PdHf2O5 [#2] by r2SCAN → density 9.59 g/cm³, energy above competing phases 53 meV/atom, cohesive energy 6.82 eV/atom, states at Fermi level 0.04 per eV per atom
BaSrCu2S3 [#4] by r2SCAN → density 4.77 g/cm³, energy above competing phases 37 meV/atom, cohesive energy 4.40 eV/atom